[r²SCAN+rVV10] β-Si3N4(0001) surface terminated with 6.0 NH2 and 6.0 NH per nm², band of the symmetric Si-O stretch of O bonded to C and Si (mixed with the Si-C stretch of CH2 bonded to C and Si; skeletal bend at Si bonded to C, N and two O; the higher in wavenumber of 2 such; one mode per cell) at the reacting site after the step N-H* + Si(nPr)(OMe)3 → N-Si(nPr)(OMe)2* + MeOH, 1.5 nm² supercell (remark: not checked against measurements; the product may have lower forms): per-cell infrared absorption intensity for light polarized normal to the surface = 3.6 km/mol